compound	functional	remark	result
the reaction cyclo[CH2CH2CH2CH2CH2CH2CH2CH2]* → cyclo[CH2CH2CH2CH2CH2CH2CH2CH]* + H* on Ir(111)	optB88-vdW//rev-vdW-DF2	the same calculation in rev-vdW-DF2 missed its lab check	activation barrier from the adsorbed reactant 0.72 eV; energy of the transition state relative to the gas-phase reactant -0.21 eV
electron-impact ion-pair formation from gas-phase CoCl₂(OH) yielding CoCl₂⁺ and OH⁻	B2GP-PLYP-D3(BJ)//ωB97X-D3(BJ)	not checked against measurements	thermochemical threshold energy at 0 K 10.64 eV